PBEsol gives titanium replacing hafnium in AlGa2Hf2 (P4/mbm) (1/16 substitution) a mean density of states in a window of roughly ±0.4 eV centred on EF of 0.463 states/eV per atom.
LDA predicts that tantalum replacing thorium in ThLi2Rb2O4 (C2/m) (Ta doping level: 25%) (remark: doubtful: the moment doesn't fit the electron count, so bands are partly filled on this k-mesh) has a theoretical largest gap near EF of 3.223 eV and a theoretical energy separation between the highest filled and lowest empty states of 0.000 eV.
TPSS predicts that Al2CrTa3C2 (P3m1) has a mean density of states in a window of roughly ±0.4 eV centred on EF of 0.457 states/eV per atom.
r2SCAN predicts that gold replacing palladium in PdScP (P31m) (1/9 substitution) has a lattice parameter along the a axis of 6.603 Å, a cell length c of 3.802 Å, a ⟨d⟩ from the doped site to its 12 NNs of 2.858 Å and a ΔV_atom/V_atom of 0.637 %.